DFT results

Calculations on HfNi12Al3 (P4/mmm) with r2SCAN yield a Vzz(Hf) of 1.56 ×10²¹ V/m², an EFG asymmetry parameter η at the Hf site of 0.00, a magnitude of CQ(Hf) of 127 MHz and a max. NQR freq. (Hf) of 27.3 MHz. Calculations on Cd2RhF8 (#12) with r2SCAN yield an electron occupation of the 4d subshell per cadmium atom of 9.9, a barycentre of the filled part of the Cd 4d band referenced to the valence band edge Ev of -5.93 eV, an electron occupation of the 4d subshell per rhodium atom of 6.6, a barycentre of the filled part of the Rh 4d band referenced to the valence band edge Ev of -3.25 eV, an electron occupation of the 2p subshell per fluorine atom of 5.6 and a barycentre of the filled part of the F 2p band referenced to the valence band edge Ev of -3.44 eV.